* LiAgTa<sub>2</sub>O<sub>6</sub> (R3): r2SCAN+D3(BJ)-ATM E<sub>form</sub> -2.58 eV atom⁻¹